Computed values

Q: What does transition-state theory on ωB97M-V//r2SCAN+rVV10 give for tetrakis(ethylmethylamido)hafnium adsorbed on SiO$_2$ (amorphous, dried, strained exposed Si, 1.4 free OH/nm²) (1.45 nm² supercell) (remark: not checked against measurements; one patch of a glass that a learned potential made; the slab has a lower form)?
A: The Arrhenius activation energy E$_a$,des for desorption of the intact molecule, T = 250 °C is 3.66 eV, the log10(k$_{des}$/s⁻¹) for molecular desorption at 150 °C is -19.6, the log10(k$_{des}$/s⁻¹) for molecular desorption at 250 °C is -11.3, the log10(k$_{des}$/s⁻¹) for molecular desorption at 350 °C is -5.6 and the log10(k$_{des}$/s⁻¹) for molecular desorption at 450 °C is -1.6.

Q: What does transition-state theory on r2SCAN+rVV10 give for RuO4 adsorbed on a full inhibitor layer of butylamine (bound by BuNH2 → C4H11N*; 1.7 per nm²), less one molecule per cell, on amorphous Si$_3$N$_4$ with surface densities of 4.3 NH$_2$ and 4.3 NH per nm² (1.16 nm² supercell) (remark: not checked against measurements; a better pose may have been missed; one patch of a glass that a learned potential made; the adsorbed precursor is ionized, so this holds only at about one per cell; the slab has a lower form; with estimated vibrations)?
A: The Arrhenius activation energy E$_a$,des for desorption of the intact molecule, T = 250 °C is 0.85 eV, the log10 of the pre-exponential factor for molecular desorption in s⁻¹ at 250 °C is 15.4, the log10(k$_{des}$/s⁻¹) for molecular desorption at 150 °C is 5.3, the log10(k$_{des}$/s⁻¹) for molecular desorption at 250 °C is 7.2 and the log10(k$_{des}$/s⁻¹) for molecular desorption at 350 °C is 8.5.

Task: estimate the transition-state theory on r2SCAN+rVV10 result for MoCl5 adsorbed on a full inhibitor layer of pentanenitrile (bound by BuCN → C5H8N* + ½ H2; 2.7 per nm²) on bare W(110) surface (1.48 nm² supercell) (remark: not checked against measurements; with estimated vibrations).
Answer: Arrhenius activation energy E$_a$,des for desorption of the intact molecule, T = 400 °C 2.02 eV, log10 of the pre-exponential factor for molecular desorption in s⁻¹ at 400 °C 18.7, log10(k$_{des}$/s⁻¹) for molecular desorption at 250 °C -0.8, log10(k$_{des}$/s⁻¹) for molecular desorption at 400 °C 3.6 and log10(k$_{des}$/s⁻¹) for molecular desorption at 550 °C 6.3

Q: What does transition-state theory on r2SCAN+rVV10 give for FC6H4NH2 adsorbed on a-HfO$_2$ (6.7 OH/nm²) (1.19 nm² supercell) (remark: not checked against measurements; one patch of a glass that a learned potential made)?
A: The Arrhenius activation energy E$_a$,des for desorption of the intact molecule, T = 250 °C is 1.29 eV, the log10 of the pre-exponential factor for molecular desorption in s⁻¹ at 250 °C is 18.4, the log10(k$_{des}$/s⁻¹) for molecular desorption at 150 °C is 3.0, the log10(k$_{des}$/s⁻¹) for molecular desorption at 250 °C is 6.0, the log10(k$_{des}$/s⁻¹) for molecular desorption at 350 °C is 7.9 and the log10(k$_{des}$/s⁻¹) for molecular desorption at 450 °C is 9.4.

Q: What does transition-state theory on optB88-vdW//r2SCAN+rVV10 give for methoxo(methyl)bis(methylcyclopentadienyl)hafnium adsorbed on a full inhibitor layer of trimethoxy(propyl)silane (bound by Si(nPr)(OMe)3 → SiC6H15O3* + ½ H2; 1.9 per nm²) on bare Ru(0001) surface (1.57 nm² supercell) (remark: not checked against measurements; with estimated vibrations)?
A: The Arrhenius activation energy E$_a$,des for desorption of the intact molecule, T = 250 °C is 0.89 eV, the log10(k$_{des}$/s⁻¹) for molecular desorption at 150 °C is 8.2, the log10(k$_{des}$/s⁻¹) for molecular desorption at 250 °C is 10.2 and the log10(k$_{des}$/s⁻¹) for molecular desorption at 350 °C is 11.6.

Task: estimate the transition-state theory on r2SCAN+rVV10 result for MoO2Cl2 adsorbed on a full inhibitor layer of trichloro(propyl)silane (bound by Si(nPr)Cl3 + H* → SiC3H7Cl2* + HCl; 2.7 per nm²) on a-Al$_2$O$_3$ (7.2 OH/nm²) (1.11 nm² supercell) (remark: not checked against measurements; one patch of a glass that a learned potential made; the slab has a lower form; with estimated vibrations).
Answer: Arrhenius activation energy E$_a$,des for desorption of the intact molecule, T = 400 °C 0.59 eV, log10 of the pre-exponential factor for molecular desorption in s⁻¹ at 400 °C 16.4, log10(k$_{des}$/s⁻¹) for molecular desorption at 250 °C 10.7, log10(k$_{des}$/s⁻¹) for molecular desorption at 400 °C 12.0 and log10(k$_{des}$/s⁻¹) for molecular desorption at 550 °C 12.8